Task: estimate the PBE0@PBE result for a phenacite-type Ge₃N₄(0001) slab (4.6 Å thick film).
Answer: calculated band gap E_g 2.35 eV

Task: estimate the DFT-PBE result for a sheet of VCl3.
Answer: magnetization M 0.50 μB/atom

Q: What does MACE-MPA-0 (machine-learned potential) give for delta′-NbN?
A: The formation energy from the elements is -1.11 eV per atom.
Measurements on NbN (hexagonal) find a formation enthalpy of -55.9 kcal/mol (298 K).

Task: estimate the DFT-PBE result for a neutral Cl-on-Li antisite (next to 1 Br and 5 Cl) in Li₄Cl₃Br [Cmmm, no. 65] (32 atoms/cell).
Answer: average nearest-neighbor outward relaxation at the defect site 0.181 Å and maximum displacement of a host atom from its unrelaxed position 0.609 Å